DFT results

tetragonal AlNi6Zr (P4/mmm), substitutional Cu impurity at the Ni site (next to 4 Al and 8 Ni), sublattice concentration 1/24 by N12 → average DOS within approximately ±0.4 eV of the Fermi level 0.613 states/eV per atom
LaYGeSe (R3m), neutral Ge-on-Se antisite, 28-atom cell by MGGAC → average DOS within approximately ±0.4 eV of the Fermi level 0.447 states/eV per atom
orthorhombic AlNb4C2 (Cmcm), substitutional Cd impurity at the Al site, sublattice concentration 1/4 by optB88-vdW → average DOS within approximately ±0.4 eV of the Fermi level 0.445 states/eV per atom
CrB-type ScSi, substitutional Ir impurity at the Si site, sublattice concentration 1/14 by HSE06 → average DOS within approximately ±0.4 eV of the Fermi level 0.443 states/eV per atom
NbNiSn (F-43m), neutral Nb interstitial, 24-atom cell by LDA → average DOS within approximately ±0.4 eV of the Fermi level 0.994 states/eV per atom
tetragonal Zn11Sr (I4_1/amd), substitutional Ag impurity at the Zn site (site 3 of 3), sublattice concentration 1/22 by vdW-DF2 → average DOS within approximately ±0.4 eV of the Fermi level 0.221 states/eV per atom
Ca2Mg3La (P4/mmm) by HSEsol → average DOS within approximately ±0.4 eV of the Fermi level 0.805 states/eV per atom
rhombohedral AuPdPt2Ba6 (R3), substitutional Ni impurity at the Pt site (site 1 of 2), sublattice concentration 1/6 by r2SCAN → average DOS within approximately ±0.4 eV of the Fermi level 0.607 states/eV per atom
trigonal Ga2InN2As (P3m1) by SCAN → average DOS within approximately ±0.4 eV of the Fermi level 0.076 states/eV per atom
Ca3PdGa3Ge2 (P31m), Si substituting for Ge, 1 in 6 by HSE06 → average DOS within approximately ±0.4 eV of the Fermi level 0.285 states/eV per atom
trigonal Al2Fe7 (P-3m1), neutral vacant Fe site (next to 4 Al and 10 Fe), periodic cell with 36 atoms by r2SCAN → average DOS within approximately ±0.4 eV of the Fermi level 0.571 states/eV per atom, spin polarization ratio near the Fermi energy -38.40 %, total spin moment per cell 64.52 Bohr magnetons, max. atomic spin moment ms 2.632 Bohr magnetons
monoclinic Sn3Ge6Si (Cm), substitutional Sb impurity at the Sn site (site 1 of 3), sublattice concentration 1/9 by HSE06 → average DOS within approximately ±0.4 eV of the Fermi level 0.178 states/eV per atom
monoclinic Pt3CaP (Pm), neutral vacant Pt site (9-fold site), periodic cell with 30 atoms by mTASK → average DOS within approximately ±0.4 eV of the Fermi level 0.391 states/eV per atom
orthorhombic Ru6Ti5Sb (Immm), neutral vacant Ru site (next to 6 Ru, 1 Sb and 7 Ti), periodic cell with 24 atoms by r2SCAN+SOC (remark: doubtful: the average over energy may be far from the value at the Fermi level itself, and can even change the other way) → average DOS within approximately ±0.4 eV of the Fermi level 0.226 states/eV per atom
monoclinic Al6Fe5 (C2/m), substitutional Cr impurity at the Fe site (8-fold site), sublattice concentration 1/15 by vdW-DF2 → average DOS within approximately ±0.4 eV of the Fermi level 0.976 states/eV per atom, spin polarization ratio near the Fermi energy -33.33 %, total spin moment per cell 10.9 Bohr magnetons, max. atomic spin moment ms 2.429 Bohr magnetons
Sr4AgAu3Bi4 (P-43m) by PBEsol (remark: doubtful) → average DOS within approximately ±0.4 eV of the Fermi level 0.139 states/eV per atom